Computed values

- pristine Cu(111), bis(cyclopentadienyl)dimethylhafnium adsorbed on a full inhibitor layer of 3-hexyne (bound by hexyne → C6H9* + ½ H2; 2.7 per nm²), less one molecule per cell,, cell footprint 1.48 nm²: r2SCAN+rVV10 d_min(H_molecule–Cu_surface) 2.87 Å, elevation of the precursor's Hf above the highest non-hydrogen atom of the undisturbed layer 2.1 Å, net Bader charge of the adsorbed molecule -0.03 e